Q: What does GGA-PBEsol give for IrCd2Sn2 [Aea2] (1 + 1 superlattice)?
A: The mean interatomic distance between cadmium and its 9 nearest neighbouring atoms is 3.109 Å.